Calculated properties

SevenNet-0 (machine-learned potential) predicts that SnGe2Si2 in No. 44 has an E_f of 0.06 eV per atom. r2SCAN+D3(BJ) gives C9H9ClO3 in P21 (at 0.5 GPa) (remark: doubtful) an electron band mass of 6.05 m_e. PBEsol predicts that Ti2ZnGa3 in No. 65 (-1.5% uniaxial strain along [100], other dimensions held) has a near-Fermi-level density of states (DOS, window half-width ≈ 0.2 eV) of 0.437 states/eV per atom, a strain energy of 2.343 meV per atom and a uniaxial stress σ (positive in tension) of -3.379 GPa. SevenNet-0 (machine-learned potential) predicts that NaCuZrTe3 in No. 63 has an average volume per atom of 27.3 Å³ per atom. rev-vdW-DF2 gives 2H-NbS2 in P63/mmc (+2% uniaxial strain along [11-20]) a near-Fermi-level density of states (DOS, window half-width ≈ 0.2 eV) of 0.921 states/eV per atom, a strain energy of 3.433 meV per atom and a uniaxial stress σ (positive in tension) of 2.971 GPa. r²SCAN predicts that Hg4Zn3Te7 in R3m (R3m order with 14% unlike pairs) has an average volume per atom of 32.5 Å³ per atom. SevenNet-l3i5 (machine-learned potential) gives Fe3Pt8 in No. 12 a bulk elastic modulus of 213 GPa. r2SCAN+D3(BJ) predicts that InSbSSe2 in P3m1 (+1% uniaxial strain along [11-20]) has an a-axis lattice constant of 3.941 Å, a unit-cell edge length c of 9.374 Å, a density of 5.577 g cm⁻³, an average nearest-neighbour interatomic distance of 2.708 Å, a minimum first-shell distance around Sb of 2.738 Å and a longest Sb–neighbour distance in the first coordination sphere of 2.914 Å. PBEsol predicts that Ga5AlP5As in No. 156 (remark: doubtful) has an electron band mass of 0.16 m_e. HSE12s+SOC gives AlTaN2O in No. 99 (at 10 GPa) an electron band mass of 0.53 m_e. MACE-MPA-0 (machine-learned potential) gives Li2CsAsI6 in No. 148 a lowest Γ-point phonon frequency excluding acoustic modes (imaginary reported as negative) of 24.79 cm-1. SevenNet-0+D3(BJ) (machine-learned potential) gives AgH4C2N3Se2 in P21/c an E_f of -0.12 eV per atom. LDA predicts that Li4YSc3Te8 in No. 12 (remark: doubtful: it includes the strain energy of another functional's geometry) has an E_f of -1.21 eV per atom. r²SCAN gives Ba4Co4SiGe3 in I4mm (+1% biaxial strain in the (001) plane) a near-Fermi-level density of states (DOS, window half-width ≈ 0.4 eV) of 0.717 states/eV per atom, a strain energy of 1.610 meV per atom and a direction-averaged in-plane stress σip (positive for tension) of 0.930 GPa. PET-OMat-S (machine-learned potential) predicts that Ti3Co2NiSi3 in No. 8 has an average volume per atom of 14.7 Å³ per atom. PET-OMat-S (machine-learned potential) predicts that Cd2Hg2ZnSe3S2 in No. 8 has an average volume per atom of 27.3 Å³ per atom.